Computed values

Fe7As16 (#12) by r2SCAN → calculated energy gap 0.00 eV
Ag3SbS4 (001) (#121) by r2SCAN+rVV10 → ionization potential 5.62 eV
RhMg2H5 (#129) by r2SCAN → total magnetic moment per atom 0.00 μB per atom
SnS (#198) by r2SCAN+rVV10 → crystallographic density D_x 4.72 g/cm^3, energy relative to competing phases 52 meV per atom, cohesive energy (E_coh) 3.74 eV atom⁻¹; vs experimental value: SnS (Pnma): cohesive energy = 682 kJ/mol (heats of formation); SnS (orthorhombic, Pnma): density = 5.08 g/cm³